DFT results

4H-SiC, Pt replacing Si, 4H polytype, charge +2, on the Si site with 4 C at 1.89 to 1.90 Å, atom: Pt with 4 C at 2.00 to 2.03 Å, part of the defect | HSE06 ΔSCF on r2SCAN geometries (remark: such values missed their lab check, which had only other elements) | core-level Pt 4f binding-energy shift (relative to interstitial Pt at charge 0) 2.76 eV